DFT results

According to HSE06, VPd2Ag (P4/mmm) has a calculated energy band gap of 0.0 eV.